First-principles data

gas-phase reaction Ta(NEt)(OtBu)3 → Ta(NEt)(OtBu)2 + OtBu | PBE0-D3(BJ) (remark: not checked against measurements) | bond-breaking enthalpy at 298 K: 473.7 kJ mol⁻¹ | ΔS_rxn at 298 K and 1 bar: 217 J/(mol K)
gas-phase reaction Ru(allyl)2(CO)2 → Ru(allyl)(CO)2 + allyl | CCSD(T)//PBE0-D3(BJ) (remark: not checked against measurements; the program warned about an electronic state) | bond-breaking enthalpy at 298 K: 265.0 kJ mol⁻¹
gas-phase reaction SiH2(NMe3) → SiH2 + NMe3 | ωB97M(2)//PBE0-D3(BJ) (remark: not checked against measurements) | bond-breaking enthalpy at 298 K: 142.5 kJ mol⁻¹
gas-phase reaction P(OSiMe3)3 → P(OSiMe3)2 + OSiMe3 | CCSD(T)//PBE0-D3(BJ) (remark: not checked against measurements) | bond-breaking enthalpy at 298 K: 462.2 kJ mol⁻¹
the gas-phase reaction SiH2(CO) → SiH2 + CO | PBE0-D3(BJ) (remark: not checked against measurements) | bond-breaking enthalpy at 298 K: 137.1 kJ mol⁻¹ | ΔS_rxn at 298 K and 1 bar: 134 J/(mol K)
gas-phase reaction PEt3 → PEt2 + Et | r2SCAN-D4//PBE0-D3(BJ) | bond-breaking enthalpy at 298 K: 265.3 kJ mol⁻¹
gas-phase reaction SiH4 → SiH3 + H | CCSD(T)//PBE0-D3(BJ) | bond-breaking enthalpy at 298 K: 383.6 kJ mol⁻¹
gas-phase reaction Si(CH2tBu)(OMe)3 → Si(OMe)3 + CH2tBu | CCSD(T)//PBE0-D3(BJ) | bond-breaking enthalpy at 298 K: 394.3 kJ mol⁻¹